Simulation summary

formula, system, method, remark, result
OH-terminated amorphous SiO2 (4.1 OH nm⁻²), "reaction C6H4N3* + H2O → benzotriazole + OH* at a full inhibitor layer of benzotriazole (bound by benzotriazole + OH* → C6H4N3* + H2O; 2.1 per nm²), 1.45 nm² cell", HSE06-D3(BJ)//r²SCAN+rVV10, r2SCAN+rVV10 missed its lab check on layers' densities and losses; a higher saddle may lie on the way; one patch of a glass that a learned potential made; the slab has a lower form, energy barrier with respect to the adsorbed state 0.70 eV; transition-state energy relative to the separated reactants 0.07 eV
Si(100) 2×1 with both atoms of every dimer bearing one H, "etch step (*O)(*Si)(*SiH)SiF + HF(g) → (*O)(*SiH)SiF2 + *SiH (HF breaking the Si-Si back bond; O inserted in one of its back bonds), 1.18 nm² cell", ωB97M-V//r²SCAN+rVV10 with a CCSD(T) cluster correction, r2SCAN+rVV10 missed its lab check on barriers, "reaction barrier with respect to the adsorbed reactant 1.93 eV; transition-state energy relative to the separated reactants 1.55 eV; E_b,rev 3.09 eV"
amorphous Si3N4 with 4.3 NH2 and 4.3 NH per nm², "reaction NH2* + toluidine → C7H8N* + NH3 (toluidine = p-toluidine), 1.16 nm² cell", HSE06-D3(BJ)//r²SCAN+rVV10, r2SCAN+rVV10 missed its lab check on barriers; crowded by its periodic images; its edge-sharing tetrahedra may be unusually reactive; one patch of a glass that a learned potential made; the slab has a lower form, energy barrier with respect to the adsorbed state 1.81 eV; transition-state energy relative to the separated reactants 0.80 eV
clean AlN(10-10), "etch step *AlCl2 + Cl2(g) → *AlCl2-Cl + Cl (on 1 Al and 1 N) (Cl2 splitting its Cl-Cl bond; once the site has reacted with 2 Cl2), 0.93 nm² cell", ωB97M-V//r²SCAN+rVV10, not checked against measurements; a barrierless path may exist; a higher saddle may lie on the way; a lower path may exist; the saddle covers only a later part of the step, reaction barrier with respect to the path's starting point 0.13 eV; transition-state energy relative to the separated reactants -3.20 eV
chlorine-passivated Si0.5Ge0.5(100)-2×1 surface with a single Cl bonded to every dimer atom, "etch step (*Ge)(*Si)(*SiCl)GeCl + HCl(g) → (*Ge)(*SiCl)GeCl2 + *SiH (HCl breaking the Ge-Si back bond), at the Ge that starts bonded to Cl at 2.16, Si at 2.41, Si at 2.47 and Ge at 2.44 Å, whose 2.41 Å bond breaks, 1.22 nm² cell", r²SCAN+rVV10, this method missed its lab check on barriers; a higher saddle may lie on the way; a lower path may exist; one random arrangement of the alloy; other bonds change too, reaction barrier measured from the adsorbed initial state 1.87 eV; transition-state energy relative to the separated reactants 1.70 eV; ΔE‡_overall (maximum of E_j − E_i with state j after state i) 1.87 eV
bare W(110), "reaction Hf(OtBu)4 → C16H35HfO4* + H* (by C-H scission; Hf(OtBu)4 = tetrakis(tert-butoxo)hafnium), 1.48 nm² cell", optB88-vdW//r²SCAN+rVV10, r2SCAN+rVV10 missed its lab check on barriers, energy barrier with respect to the adsorbed state 0.53 eV; transition-state energy relative to the separated reactants -2.36 eV
bare Ru(0001), "reaction Hthd → thd* + H* (by O-H scission; Hthd = 2,2,6,6-tetramethyl-3,5-heptanedione (enol)), 1.57 nm² cell", RPBE//r²SCAN+rVV10, r2SCAN+rVV10 missed its lab check on barriers, energy barrier with respect to the adsorbed state 0.72 eV; transition-state energy relative to the separated reactants 1.89 eV
OH-terminated amorphous Ta2O5 (4.7 OH nm⁻²), "reaction AcOH* → AcOH at a full inhibitor layer of acetic acid (bound by AcOH + OH* → C2H3O2* + H2O; 3.9 per nm²), 1.27 nm² cell", r²SCAN+rVV10, this method missed its lab check on layers' densities and losses; an unconfirmed saddle; one patch of a glass that a learned potential made; the saddle may be that of another motion; the slab has a lower form, energy barrier to reaction 0.99 eV
otherwise H-covered 4H-SiC(0001) with bilayer steps, "reaction SiCl4(g) → SiCl3* + Cl* (dissociative adsorption; SiCl3 goes to the C atom and Cl to the Si atom) at an atom of a step's edge and the lower terrace's nearest (bare C and bare Si), 2.62 nm² cell", r²SCAN+rVV10, this method missed its lab check on barriers, "activation energy with respect to the adsorbed reactant 0.18 eV; transition-state energy relative to the separated reactants -0.18 eV; energy barrier of the reverse step 2.08 eV; overall barrier height, largest energy difference between any state and a later, higher one 0.18 eV"
amorphous Al2O3 surface with an F coverage of 7.2 nm⁻², "ligand transfer F* + Hacac → acac* + HF, which hands acac to a top Al atom (originally bonded to 2 O and 2 F), 1.11 nm² cell", r²SCAN+rVV10, "this method missed its lab check on barriers; a higher saddle may lie on the way; one patch of a glass that a learned potential made; the barrier may be largely the molecule's release from another site; the surface is metastable, as it has a lower form", reaction barrier with respect to the adsorbed reactant 1.28 eV; transition-state energy relative to the separated reactants -0.47 eV; reverse barrier from the adsorbed products 0.07 eV
OH-terminated amorphous HfO2 (6.7 OH nm⁻²), "reaction O-H* + SiMe3(OMe) → O-SiMe3* + MeOH (SiMe3(OMe) = methoxytrimethylsilane), 1.19 nm² cell", HSE06-D3(BJ)//r²SCAN+rVV10, r2SCAN+rVV10 missed its lab check on barriers; one patch of a glass that a learned potential made, energy barrier with respect to the adsorbed state 1.12 eV; transition-state energy relative to the separated reactants -0.27 eV
"H-covered Co(0001) (1 ML, fcc sites)", "reaction BuSH → SH* + C4H9* (BuSH = butanethiol), 0.84 nm² cell", r²SCAN+rVV10, this method missed its lab check on barriers, energy barrier with respect to the adsorbed state 1.91 eV; transition-state energy relative to the separated reactants 1.32 eV
bare Mo(110), "reaction MoOCl4 → MoOCl4* (between the inhibitors) at a full inhibitor layer of butanal (bound by butanal → C4H7O* + ½ H2; 5.9 per nm²), less one molecule per cell,, 1.54 nm² cell", optB88-vdW//r²SCAN+rVV10, "not checked against measurements; the adsorbed precursor is ionized, so this holds only at about one per cell; the top may be a constrained point on the way into the layer", energy barrier with respect to the adsorbed state 0.74 eV
clean TiN(100), "reaction SiMe3(NEt2) → SiMe3* + NEt2* (SiMe3(NEt2) = (diethylamino)trimethylsilane), 1.16 nm² cell", RPBE//r²SCAN+rVV10, r2SCAN+rVV10 missed its lab check on barriers, energy barrier with respect to the adsorbed state 2.05 eV; transition-state energy relative to the separated reactants 2.94 eV
"H/Ge(001)-(2×1), H-covered everywhere but the reaction site", "reaction Si2H6(g) → Si2H5* + H* (dissociative adsorption; Si2H5 goes to the Ge atom and H to the Sn atom) at the two atoms of one dimer (bare Ge and bare Sn), 2.56 nm² cell", r²SCAN+rVV10, this method missed its lab check on barriers; a lower path may exist, "activation energy with respect to the adsorbed reactant 0.79 eV; transition-state energy relative to the separated reactants 0.33 eV; energy barrier of the reverse step 1.70 eV; overall barrier height, largest energy difference between any state and a later, higher one 0.79 eV"
non-crystalline Al3O3N, "reaction Al-N + H2O → Al-OH + H-N of one molecule with one Al-N bond, at one 1.87 Å bond picked for a low transition state, with the attacked Al bonded to 2 O and 2 N, and the leaving N to 4 Al at angles of 82°, 110° and 156° to the bond", r²SCAN+rVV10, "barely checked against measurements; a learned potential made the glass; other bonds change too; probably about 0.2 eV too low, to judge by coupled cluster on molecules; the search is unsure in glasses with a metal", barrier height from the molecule's lowest-energy configuration adjacent to the bond 0.47 eV